Simulation summary

Au2BaSe4 (space group I41/a, #88) was studied in DFT (PBEsol) (remark: doubtful: it includes the strain energy of another functional's geometry), where its E_f equals -0.61 eV atom⁻¹.
Within Stillinger-Weber (force field), Zn2SSe (space group P-4m2) (-1.5% biaxial strain in the (110) plane) is found to have a strain energy per atom of 3.827 meV per atom and an average in-plane normal stress (+ tensile, − compressive) of -1.921 GPa.